First-principles data

DFT-HSE06 predicts that Ge₂PoI₂ (space group R3m) has a calculated bandgap of 1.00 eV.